DFT results

Formula; Space group; System; Method; Remark; Result
cubic BN; -; As on the N site; r²SCAN with HSE06 band edges; such peaks were too low in GaN; emission maximum assuming radiative electron capture by a center of charge +1 4.18 eV
ferroelectric orthorhombic ZrO2; -; Zn interstitial; r²SCAN with HSE06 band edges; "a lower state may be missing; such peaks were too low in GaN"; E_em (radiative h⁺ capture, initial charge 0) 2.74 eV
wurtzite CdSe; P6_3mc; Cu on the Cd site; r²SCAN+rVV10 with HSE06 band edges + a polaron self-interaction correction; "such peaks were too low in GaN; this method missed its lab check on levels"; emission maximum assuming radiative electron capture by a center of charge 0 0.39 eV
Cu2O; Pn-3m; Zr on Cu's site; r²SCAN with HSE06 band edges; "an unsure finite-size correction; such peaks were too low in GaN"; emission maximum assuming radiative electron capture by a center of charge +3 1.37 eV
zinc-blende CdS; F-43m; Zr on Cd's site; r²SCAN with HSE06 band edges + a polaron self-interaction correction; such peaks were too low in GaN; E_em (radiative h⁺ capture, initial charge +1) 1.42 eV
alpha-AlF3; R-3c; Ru interstitial; r²SCAN with HSE06 band edges; "a lower state may be missing; an unsure finite-size correction; the guest may have taken a host atom's site; such peaks were too low in GaN"; emission maximum assuming radiative electron capture by a center of charge +3 5.66 eV
B-Ta2O5; -; Sn on the Ta site; r²SCAN with HSE06 band edges; "such peaks were too low in GaN; this method missed its lab check on levels"; emission maximum assuming radiative electron capture by a center of charge 0 2.32 eV
zinc-blende ZnSe; F-43m; Ni interstitial; r²SCAN with HSE06 band edges; "a lower state may be missing; such peaks were too low in GaN"; E_em (radiative h⁺ capture, initial charge 0) 1.06 eV
α-Si3N4; P31c; P on Si's site, on the 6c site with 4 N neighbours at a mean 1.73 Å; r²SCAN with HSE06 band edges; "such peaks were too low in GaN; this method missed its lab check on levels"; E_em (radiative h⁺ capture, initial charge -1) 1.67 eV
Al7BN8; Cm; Ti on B's site, an ordered alloy; r²SCAN with HSE06 band edges; "such peaks were too low in GaN; this method missed its lab check on levels"; E_em (radiative h⁺ capture, initial charge 0) 2.59 eV
GeSi3; P-4m2; Ba on the Ge site, atomically ordered alloy; r²SCAN with HSE06 band edges; "such peaks were too low in GaN; this method missed its lab check on levels"; E_em (radiative h⁺ capture, initial charge -1) 0.51 eV
cubic Sc2O3; -; B interstitial; r²SCAN with HSE06 band edges; "a lower state may be missing; such peaks were too low in GaN"; E_em (radiative h⁺ capture, initial charge +1) 1.72 eV
ferroelectric orthorhombic HfO2; -; Pd on the Hf site; r²SCAN with HSE06 band edges; such peaks were too low in GaN; emission maximum assuming radiative electron capture by a center of charge -1 2.02 eV
wurtzite BeO; -; Si on the O site; r²SCAN with HSE06 band edges; such peaks were too low in GaN; E_em (radiative h⁺ capture, initial charge 0) 3.80 eV
ZrHfO4; Cmmm; Pb on the Hf site; r²SCAN with HSE06 band edges; such peaks were too low in GaN; emission maximum assuming radiative electron capture by a center of charge -1 1.68 eV
B20 RuSi; -; Zn interstitial; r²SCAN with HSE06 band edges; "an unsure finite-size correction; a lower state may be missing; such peaks were too low in GaN; this method missed its lab check on levels"; E_em (radiative h⁺ capture, initial charge +1) 0.36 eV